First-principles data

Q: What does RPA on r2SCAN's orbitals give for a single interstitial Li atom in a-La<sub>2</sub>Si<sub>2</sub>O<sub>7</sub> (+1 charge state, average over supercells) (remark: not checked against measurements; a learned potential made the glass; from 1 of 2 cells)?
A: The change from r2SCAN in the barrier to migrate 10 Å from its lowest site is 0.01 eV.

Q: What does DFT-r2SCAN give for substitutional Cl (Cl_La) in the off-centre configuration in tetragonal LaSi<sub>2</sub> (space group I4<sub>1</sub>/amd, No. 141) (remark: another form has nearly the same energy)?
A: The relaxation volume (216-site supercell) is 2.9 Å³, the distance from the defect atom to the nearest Si atom is 2.80 Å, the displacement of the Cl defect atom from the center of its site is 0.93 Å and the Bader charge of the Cl defect atom is -0.73 e.

Task: estimate the PBE0-D3(BJ) result for the gas-phase reaction InEt2(hmds) + HF → InEtF(hmds) + C2H6 (hmds: bis(trimethylsilyl)amido) (remark: not checked against measurements).
Answer: reaction enthalpy at 298 K -100.0 kJ/mol and reaction entropy at 298 K and 1 bar 11 J/(mol K)

Q: What does LAK on r2SCAN geometries give for an O atom (bonded to 1 In and 2 Ga; to 1 In, 2 Ga and 1 Zn without the defect; 3.22 Å from the defect) at interstitial H (charge -1; as a hydroxyl; nearest metals In at 2.5 Å, Zn at 2.5 Å, In at 2.8 Å, Ga at 2.9 Å and In at 3.0 Å) in underdense amorphous InGaZnO<sub>4</sub> of density 4.75 g/cm³ (remark: such values missed their lab check; a learned potential made the glass; metals trap two of the electrons, and in HSE06 such forms are almost never as stable as charge +1)?
A: The quadrupole coupling C_Q of ¹⁷O is -3.43 MHz.

Q: What does DFT-r2SCAN give for a Ga atom (bonded to 4 O at 1.84 to 1.87 Å) in amorphous Ga-Zn mixed oxide with a molar Ga-to-Zn ratio of 1:1 (quenched structure 1, no defects) (remark: such values missed their lab check; a learned potential made the glass)?
A: The quadrupole coupling C_Q of ⁷¹Ga is 12.6 MHz and the field-gradient asymmetry η is 0.61.

Q: What does ωB97M-V//ωB97X-D3(BJ) give for the gas-phase dissociation NHiPr⁺ (rearranged) → MeCH=NH⁺ + CH3 (parent molecule: isopropylaminyl radical) (remark: not checked against measurements)?
A: The dissociation energy at 0 K is 5.32 eV.

Q: What does r2SCAN-D4//ωB97X-D3(BJ) give for the gas-phase ion-pair formation e⁻ + AlMe2(NH2) → AlMe2⁺ + NH2⁻ + e⁻ (remark: not checked against measurements)?
A: The thermochemical threshold energy at 0 K is 10.16 eV.

Q: What does RPBE//r2SCAN+rVV10 give for the reaction Cu(hfac)* + PMe3(g) → Cu(hfac)(PMe3)* at the added Cu atom (originally bonded to 3 Cu) on Cu(111) with an adatom (1.37 nm² cell) (remark: not checked against measurements; a state may be metastable)?
A: The reaction energy of the ligand's uptake is -0.35 eV.

Task: estimate the DFT-PBEsol result for polar orthorhombic (Pca21) HfO2 with Eu on 6.25% of the cation sites and compensating vacancies on 1.56% of the O sites (stress-free, one quasi-random Hf30Eu2O63 cell).
Answer: mean static permittivity (at fixed strain) 22.7, static permittivity along the long axis a (at fixed strain) 20.1, static permittivity along b (at fixed strain) 24.4 and static permittivity along the polar axis c (at fixed strain) 23.4

Q: What does PBEsol on HSE06 geometries give for the model's 5 O atoms bonded to two Al, one Hf and one Zr in the amorphous Al2O3 in a stack of interface model of orthorhombic Hf<sub>0.5</sub>Zr<sub>0.5</sub>O<sub>2</sub>(100) on a-Al<sub>2</sub>O<sub>3</sub> (remark: atoms' shifts narrowly missed their lab check; one small model of the interface; the alloy is an ordered stand-in; includes this model's interface dipole)?
A: The mean initial-state O 1s binding-energy shift (relative to the mean line inside the orthorhombic Hf0.5Zr0.5O2) is -0.12 eV, the lowest initial-state O 1s binding-energy shift (relative to the mean line inside the orthorhombic Hf0.5Zr0.5O2) is -0.33 eV and the highest initial-state O 1s binding-energy shift (relative to the mean line inside the orthorhombic Hf0.5Zr0.5O2) is 0.38 eV.

Task: estimate the transition-state theory on rev-vdW-DF2//r2SCAN+rVV10 result for the reaction Sn (second layer) + Si (top layer) → Sn (top layer) + Si (second layer) (direct exchange between the top two layers; the two bonded atoms swap places directly, with no adatom or vacancy to help) on clean Si(001)-2x1 with its in-plane lattice constant changed by −3.0% (slab model with a 2.22 nm² lateral cell) (remark: not checked against measurements).
Answer: log10 of the rate constant of crossing the barrier in s⁻¹ (400 °C) 7.1, log10 of the rate constant of crossing the barrier in s⁻¹ (600 °C) 8.5, log10 of the rate constant of crossing the barrier in s⁻¹ (800 °C) 9.4 and log10 of the rate constant of crossing the barrier in s⁻¹ (1000 °C) 10.0

Task: estimate the DFT-PBEsol result for the [1-10]-oriented step edge on the (110) face of cubic Mo (space group Im-3m, No. 229) (stepped (7 7 -2) face without reconstruction, monolayer steps, 10.9 Å terrace width, 9-coordinate Mo atom counting bonds up to 3.25 Å).
Answer: outward displacement from the bulk site (normal to the vicinal surface) -0.15 Å, mean change in its bond lengths from the bulk -2.3 % and centre of its occupied d states (relative to the Fermi level) -2.39 eV

Q: What does DFT-PBEsol give for polar o-Hf<sub>0.5</sub>Zr<sub>0.5</sub>O<sub>2</sub> with 3.12% of the cations replaced by Mg and 1.56% of the O sites left vacant as compensation (fully relaxed, one Zr<sub>16</sub>Hf<sub>15</sub>MgO<sub>63</sub> SQS, uniform shift-across (SA) switching path through Pbcm, O passing through the cation planes) (remark: the same calculation in r2SCAN+rVV10 missed its lab check; real films switch at far lower fields)?
A: The intrinsic coercive field from the path's steepest slope (forward) is 16.0 MV/cm and the intrinsic coercive field from the path's steepest slope (backward) is 16.0 MV/cm.

Q: What does transition-state theory on optB88-vdW//r2SCAN+rVV10 give for the reaction N-H* + HfCl4 → N-HfCl3* + HCl at a full inhibitor layer of trichloro(propyl)silane (bound by Si(nPr)Cl3 + H* → SiC3H7Cl2* + HCl; 2.6 per nm²) on a-Si<sub>3</sub>N<sub>4</sub> with 4.3 NH<sub>2</sub>/nm² and 4.3 NH/nm² (at a gas pressure of 10 Pa, in a 1.16 nm² simulation cell) (remark: not checked against measurements; an unconfirmed saddle; its edge-sharing tetrahedra may be unusually reactive; one patch of a glass that a learned potential made; the slab has a lower form; with estimated vibrations)?
A: The log10 of the net rate per site in s⁻¹, ignoring competing reactions (150 °C) is -17.6, the log10 of the net rate per site in s⁻¹, ignoring competing reactions (250 °C) is -14.6 and the log10 of the net rate per site in s⁻¹, ignoring competing reactions (350 °C) is -12.5.

Q: What does RPBE on rescaled rev-vdW-DF2 geometries give for a single Al-for-Si substitution 5.0 Å under the mixed Ni–Si termination of NiSi(010) (indexed with b < a < c) (remark: the same calculation in rev-vdW-DF2 missed its lab check on pure metals)?
A: The substitution energy (Al taken from solid Al, Si returned to solid Si) is -0.04 eV.

Q: What does ωB97X-D3(BJ) give for the transition state of the gas-phase protolysis Pt(acac)2 + N2H4 → Pt(NH2NH)(acac) + Hacac (singlet path; Hacac: acetylacetone (enol), acac: acetylacetonate)?
A: The H-O distance (forming bond) is 0.99 Å and the H-O Mayer bond order (forming bond) is 0.82.

Task: estimate the RPBE result for RuAl (CsCl-type) Σ7(321)[-111] STGB with Si substituted for Al (boundary loaded with 1.0 solute atoms per nm²) (remark: not checked against measurements).
Answer: segregation energy from the same sort of site in bulk RuAl (negative if bound) (most stable site) -0.25 eV

Q: What does G₀W₀@r2SCAN + r2SCAN+rVV10 relaxation energies give for La on W's site in 2H-WS2 (space group P63/mmc) (remark: not converged with the cell's size; less sure for a partly filled d or f shell; a charge may not be stable; not checked against measurements)?
A: The transition level above valence band (-2/-3) is 1.53 eV.

Task: estimate the DFT-r2SCAN result for an O vacancy near the interface of monoclinic HfO2(001) on amorphous SiO2 (5.9 Å into the monoclinic HfO2 from interface 1, total charge +1, reaction: H in the O vacancy → the vacancy + H on a nearby anion) (remark: one path at one site in one model; a doubtful saddle; no saddle lies above both ends; not checked against measurements).
Answer: forward barrier 2.93 eV and reverse barrier 0.00 eV

Q: What does r2SCAN ΔSCF on r2SCAN+rVV10 geometries give for a Cl atom (bonded to Al, and to Si of the surface) of intact adsorbed AlMe2Cl on dried amorphous SiO2, with strained, exposed Si and 1.4 free OH per nm² (coverage 0.69 per nm²) (remark: not checked against measurements; one small patch, and a learned potential made the glass; the surface is metastable, as it has a lower form; at best metastable, as a reacted form is lower)?
A: The core-level Cl 2p3/2 binding-energy shift (relative to Cl bonded to Al in gaseous AlMe2Cl) is 1.09 eV, the initial-state part of the Cl 2p3/2 shift (relative to Cl bonded to Al in gaseous AlMe2Cl) is 2.06 eV and the final-state (screening) part of the Cl 2p3/2 shift (relative to Cl bonded to Al in gaseous AlMe2Cl) is -0.97 eV.

Q: What does DLPNO-CCSD(T)/CBS//B3LYP-D4 plus ωB97M-V/SMD solvation give for the reaction of SiH<sub>3</sub>-F with aqueous H<sub>3</sub>O⁺ that breaks the Si-F bond by acid hydrolysis (extra explicit waters: 3, etchant: 1 M, mechanism: associative) (remark: this method missed its lab check; probably too high, as the hydronium must stay beside the bond)?
A: The Gibbs energy of the reactant complex relative to the separated reactants (25 °C) is 34.0 kJ/mol, the Gibbs energy of the intermediate relative to the separated reactants (adduct, 25 °C) is 51.1 kJ/mol, the Gibbs energy of the second transition state relative to the separated reactants (Si-F breaks and H transfer, 25 °C) is 79.7 kJ/mol and the Gibbs energy of the product complex relative to the separated reactants (25 °C) is 68.4 kJ/mol.

Task: estimate the rev-vdW-DF2 result for Cl in place of one Ru atom 2.3 Å below the Ru(10-11) surface (remark: this method missed its lab check on pure metals).
Answer: substitution energy (Cl taken from gaseous HCl minus ½ H2, Ru returned to solid Ru) 4.48 eV and segregation energy (from the like site 4.4 Å deep, negative if this site is favored) 0.17 eV

Q: What does HSE06-D3(BJ)//r2SCAN+rVV10 give for the reaction Hf(PMe3)* + 4 F* → HfF4(PMe3)(g) at the added Hf atom (originally bonded to 6 F) on HfF<sub>4</sub>(100) with an extra HfF<sub>4</sub> formula unit (periodic surface cell, 1.52 nm² in area) (remark: not checked against measurements)?
A: The desorption energy of the etch product is 2.32 eV.

Task: estimate the harmonic transition-state theory on r2SCAN+rVV10//rev-vdW-DF2 result for the reaction chain-C6* → 2 CCC* on Si-terminated IrSi(011) (axes b < a < c) (chain-C6: a chain of bare carbon atoms) (remark: the same calculation in rev-vdW-DF2 missed its lab check on barriers).
Answer: log10 of the forward rate constant in s⁻¹ (200 °C) 2.1, log10 of the forward rate constant in s⁻¹ (300 °C) 3.9, log10 of the forward rate constant in s⁻¹ (400 °C) 5.1 and log10 of the backward rate constant in s⁻¹ (300 °C, per site at unit coverages) 8.8

Task: estimate the LAK on r2SCAN geometries result for an In atom (neighbours O at 2.07, 2.08, 2.13 and 2.23 Å; nearest metal In at 2.86 Å; 4.76 Å from the defect) at an O vacancy (charge +1; the missing O was bonded to 2 In and 2 Zn; nearest metals Zn at 2.1 Å, Zn at 2.2 Å, In at 2.3 Å, In at 2.6 Å and Zn at 3.3 Å) in amorphous In-Zn mixed oxide with a molar In-to-Zn ratio of 1:2 (remark: not checked against measurements; a learned potential made the glass; it may ionize in a larger cell; the isotropic part lacks core polarization; this form is never the stable one in HSE06).
Answer: isotropic ¹¹⁵In hyperfine coupling 1748 MHz, principal ¹¹⁵In hyperfine value (smallest in size) 1682 MHz, principal ¹¹⁵In hyperfine value (middle in size) 1687 MHz and principal ¹¹⁵In hyperfine value (largest in size) 1875 MHz

Q: What does LAK on r2SCAN geometries give for an O atom (bonded to 3 In at 2.10 to 2.22 Å) in amorphous In-Ga mixed oxide with a molar In-to-Ga ratio of 3:1 (quenched structure 2, no defects) (remark: such values missed their lab check; a learned potential made the glass)?
A: The quadrupole coupling C_Q of ¹⁷O is 4.20 MHz.

Q: What does r2SCAN+rVV10 give for the reaction Si-H* + PCl3 → Si-Cl* + PHCl2 on Si0.5Ge0.5(100)-(2×1), with one H on each dimer atom (1.22 nm² cell) (remark: one random arrangement of the alloy)?
A: The length of the new Si-Cl bond in the product is 2.08 Å.

Task: estimate the CCSD(T)//ωB97X-D3(BJ) result for the gas-phase protolysis TaBr5 + N2H4 → Ta(NH2NH)Br4 + HBr (remark: the same calculation in ωB97M-V missed its lab check on transition metals' reaction enthalpies).
Answer: reaction enthalpy at 298 K -37.8 kJ/mol

Q: What does ωB97M-V//ωB97X-D3(BJ) give for dissociative attachment of an electron to an isolated Co(OH) molecule yielding OH⁻ and atomic Co (remark: not checked against measurements; spin-contaminated)?
A: The thermochemical threshold energy at 0 K is 2.05 eV.

Q: What does a collision-limit estimate on CCSD(T)//PBE0-D3(BJ) give for the gas-phase reaction Ti(CF3)(NMe2)3 → Ti(CF3)(NMe2)2 + NMe2 (remark: not checked against measurements; a species has a lower, rearranged form)?
A: The log10 of an upper bound on the high-pressure rate constant in s⁻¹ (200 °C) is -20.5, the log10 of an upper bound on the high-pressure rate constant in s⁻¹ (300 °C) is -13.2 and the log10 of an upper bound on the high-pressure rate constant in s⁻¹ (400 °C) is -8.2.

Task: estimate the B3LYP-D4/C-PCM with no outer waters result for [CrCl<sub>4</sub>(OH)(H<sub>2</sub>O)]2- in aqueous media (oct., spin mult. 4).
Answer: O-H bond length of the most positive H 0.974 Å, zero-point energy 110.9 kJ/mol and coordination number of Cr 6

Task: estimate the LDA on r2SCAN+rVV10 geometries result for an orthorhombic (Pca2_1) HfO<sub>2</sub>(001) ferroelectric capacitor with Ti(0001) electrodes at zero bias (8 cation layers, hexagonal close-packed Ti strained into lattice match with the film, sharp-interface monodomain model, P relative to Fm-3m fluorite) (remark: the same calculation in r2SCAN+rVV10 missed its lab check; includes any change in the interface's bonding).
Answer: change in the electron barrier on polarization switching (pointing away from the electrode minus toward it) 0.21 eV